Computed values

When Rb2GeF6 (space group P-3m1) is calculated with DFT (PBE), the calculated band gap is 5.83 eV.

When chalcopyrite-type zinc tin diphosphide is calculated with hybrid DFT (HSE06), the calculated band gap is 1.74 eV. In experiments on it, the band gap is 1.66 eV (298 K, direct).